Simulation summary

thermal ALD of Rh on Rh(111) using Rh(acac)3 and N2O, doses: 10 Pa for 2 s then 100 Pa for 10 s, with 5 s purges, acac: acetylacetonate
functional: a mean-field microkinetic model on r2SCAN+rVV10//rev-vdW-DF2 (worse than guessing on published processes)
remark: this model missed its lab check; the model has no sink for the precursor's carbon, so any that stays limits growth; the slab's lower magnetic state isn't used; no growth of Rh, with solid C favoured; that may be false, as this functional puts deposition too far uphill
net Rh GPC at 100 °C: 0.00 atoms/nm²